DFT results

VCrN in P-31m; PBEsol; DOS within ~0.4 eV of E_F: 0.893 states/eV per atom